Computed values

At the r2SCAN level, ordered Cs$_{0.25}$K$_{0.25}$Rb$_{0.5}$LiTe (I4mm, tetragonal) shows a mean high-frequency relative permittivity of 4.145, a n$_∞$ (orientational average) of 2.036 and an optical anisotropy Δn (n$_e$ − n$_o$) of -0.071.
According to PBEsol, CsRbKSb (F$\bar{4}$3m, cubic) (remark: doubtful) has a mean high-frequency relative permittivity of 7.659 and a n$_∞$ (orientational average) of 2.768.
At the PBEsol level, NiAs-type BaO shows a mean high-frequency relative permittivity of 4.664, a n$_∞$ (orientational average) of 2.160 and an optical anisotropy Δn (n$_e$ − n$_o$) of 0.060. In the lab, BaO (cubic, Fm-3m) shows a refractive index of 1.9841 (single crystal, at 589 nm, 298 K). In the lab, BaO (rocksalt, Fm-3m) shows an electronic permittivity of 3.83.
At the PBEsol level, orthorhombic BaSi$_2$ (+0.8% biaxial strain parallel to (010)) (remark: doubtful) shows a mean high-frequency relative permittivity of 13.74 and a n$_∞$ (orientational average) of 3.707.